Calculated properties

[r²SCAN+rVV10] Rb3Pm2AcSe6 (C2/m): energy spacing of the two uppermost valence bands = 0.00 eV
[DFT (r2SCAN)] Cs6U5O12(AsO4)4 (P-1): energy spacing of the two uppermost valence bands = 0.06 eV